Simulation summary

HSE06 gives the (100) facet of Sr2MgSb2 in Cmc21, no. 36 (film thickness 4.7 Å) an electron affinity of 3.0 eV.
PBEsol gives MgCu2SiS2Se2 in C2, no. 5 a calculated widest gap near the Fermi level of 1.207 eV and a calculated gap between filled and empty levels of 1.207 eV.
PBE0+SOC gives Se substituting for Te (next to 4 Hg) in MgCd2Hg2Te5 in F222 (1 in 15) a calculated widest gap near the Fermi level of 1.313 eV and a calculated gap between filled and empty levels of 1.313 eV.
CAM-B3LYP predicts that ordered In0.25Al0.75Sb in I-42m, no. 121 has a calculated widest gap near the Fermi level of 3.946 eV and a calculated gap between filled and empty levels of 3.946 eV.
HSEsol predicts that the (010) facet of ordered Cd0.2Hg0.8S in Cm, no. 8 (film thickness 4.2 Å) has an electron affinity of 4.0 eV.
rVV10 gives Bi8Se5Cl in R3m, no. 160 (pair arrangement: intermediate) an interaction energy of the pair (negative for attraction) of 0.375 eV.
HSE06 predicts that the (110) facet of Nb2Rh2InSb in I-42d, no. 122 (film thickness 4.3 Å) (remark: doubtful: it includes the strain energy of another functional's geometry) has a surface energy of 1.9 J/m².
HSEsol gives an isolated sheet of Hf2ZrS4Se2 in C2, no. 5 (2 ML) an ionization potential of 6.7 eV.
MACE-MPA-0+D3(BJ) (machine-learned potential) gives the (100) surface of SrO3 in Aea2 (8.8 Å film) a surface energy of 0.6 J/m².
HSE06 gives Ag on the Al site (AgAl) (next to 8 Al and 4 Ti) in TiAl2 in I41/amd, no. 141 (1 of 16 replaced) a density of states within about 0.4 eV of the Fermi level of 0.331 states/eV per atom.
r2SCAN gives In on the Au site (InAu) (next to 8 Au and 4 Cu) in Au4Cu in I4/mmm, no. 139 (1 of 20 replaced) a substitution energy of -0.3 eV.
HSE03 gives the (100) facet of Ba2AgSbO6 in I4/m, no. 87 (film thickness 5.6 Å) a calculated band gap of 1.2 eV.
r2SCAN gives the (100) facet of BaGa4 in I4/mmm, no. 139 (film thickness 6.8 Å) a work function of 3.7 eV.
PBEsol gives Ba substituting for Rb in Rb2MnBr4 in I4/mmm (1 in 8) (remark: doubtful) a net spin moment of the cell of 0.030 μB and a largest spin moment on one atom of 4.190 μB.
PBEsol gives Fe on the Ru site (FeRu) in TaRuPd2 in P4/mmm, no. 123 (1 of 8 replaced) a lattice constant a of 3.814 Å, a lattice constant c of 4.021 Å, a mean distance from the doped site to its 12 nearest neighbours of 2.732 Å and a change in volume per atom of -0.268 %.
PBEsol gives a neutral Ni vacancy (VNi) in NiCuSn2 in Pmma, no. 51 (supercell of 32 atoms) a density of states within about 0.4 eV of the Fermi level of 0.486 states/eV per atom.
LDA (VWN) gives Si substituting for Te (3-fold site) in GeBi2Te4 in R-3m (25% Si) a calculated gap between filled and empty levels of 0.000 eV.
HSE06 gives ScMo2Al3In in Fmm2, no. 42 a bulk modulus of 142 GPa.
r2SCAN gives Ti6MnP2 in P31m, no. 157 a lattice constant a of 6.821 Å and a lattice constant c of 3.292 Å.
PBEsol gives Cl substituting for B (8-fold site) in CaW2B6 in Immm (1 in 18) a density of states within about 0.4 eV of the Fermi level of 0.261 states/eV per atom.
r2SCAN predicts that a neutral Ti vacancy (VTi) (site 2 of 2) in NbTi3O8 in C2/m, no. 12 (supercell of 36 atoms) has a mean outward shift of the defect site's first shell of neighbours of 0.162 Å and a largest shift of a host atom of 0.209 Å.
rVV10 predicts that an isolated sheet of SnCl2 in C2/m, no. 12 (1L) has a cleavage energy of 0.4 J/m².
r2SCAN-L gives vanadium on the Ni site in rhombohedral perovskite LaNiO3 (V doping level: 25%) a net spin moment of the cell of 4.997 μB and a largest spin moment on one atom of 1.446 μB.
PBEsol gives Sn substituting for Si (site 2 of 2) in AuSiAs in P1 (1 in 12) a substitution energy of 0.4 eV.